Calculated properties

optB88-vdW predicts that CdI2-type NiO2 (uniaxial [1-100] strain of -0.8%) (remark: doubtful: it relaxed to a cell whose proportions differ from the given one's by over 8%) has a cell volume per atom of 9.9 Å³/atom.
MS-B86bl gives ScSnIO6 (space group P312) (remark: doubtful) a hole effective mass (harmonic mean over directions) of 1.431 mₑ.
HSE gives Ta4RhSi (space group I422) a theoretical energy band gap of 0.00 eV.
GGA-PBEsol predicts that perovskite-type Mn4C (space group Pm-3m) (uniaxial [001] strain of +2.4%) (remark: doubtful: the run may have ended in a false, metastable or unconverged electronic or spin state) has a MAE (positive for easy axis) of -0.006 meV/atom and a magnetocrystalline anisotropy constant K (K > 0 for an easy axis) of -0.090 MJ/m³.
GGA-PBEsol predicts that Ag3P11 (space group Cm) has a hole effective mass (harmonic mean over directions) of 0.321 mₑ.
PET-OMAD-S (machine-learned potential) predicts that InGaAl4Sb4P2 (space group Cm) has a cell volume per atom of 26.7 Å³/atom.
vdW-DF2 gives Sr4Sb2S (space group I4/mmm) a cell volume per atom of 39.2 Å³/atom.
GGA-PBEsol gives Nb2MoIr3Co6 (space group Pmmm) (+2.4% isotropic strain within the (001) plane) a density of states N(E) averaged over approximately EF ± 0.4 eV of 0.891 states/eV per atom, a spin polarization around the Fermi energy of -4.90 %, a maximum local spin moment of 0.280 μB, a total energy per atom referenced to zero strain of 19.70 meV/atom and an average in-plane stress (tensile positive) of 10.03 GPa.
HSE gives AgCuHgSiS4 (space group I-4) a formation enthalpy of -0.46 eV atom⁻¹.
GGA-PBEsol predicts that BaCaIn2Bi4 (space group Imma) (remark: doubtful) has a density of states N(E) averaged over approximately EF ± 0.4 eV of 0.475 states/eV per atom.
r²SCAN predicts that Ba3SiS (space group Imma) has a K0 of 28 GPa.
r²SCAN predicts that Ti5Ru3 (space group P4/mmm) has a formation enthalpy of -0.65 eV atom⁻¹.
SevenNet-0 (machine-learned potential) gives CaLaFe4Si4 (space group P4/mmm) (on the lattice of CaLaFe4Ge4) a G_VRH of 28.28 GPa, a VRH Young's modulus of 69.81 GPa, an elastic stiffness c11 of 122.5 GPa, an elastic stiffness c12 of 41.12 GPa, an elastic stiffness c13 of 28.84 GPa and an elastic stiffness c33 of 35.21 GPa.
GGA-PBEsol predicts that PtNi4In (space group P-6m2) has a cell volume per atom of 12.8 Å³/atom.
HSE gives Cr3Pt13 (space group Amm2) (on the lattice of Cr3Ir13) a theoretical energy band gap of 0.00 eV.
r²SCAN predicts that Tl4CdHgTe4 (space group P2/m) (remark: doubtful: it relaxed to a cell whose proportions differ from the given one's by over 8%; without LO-TO splitting) has a maximum zone-center phonon frequency (no LO-TO splitting) of 225 1/cm.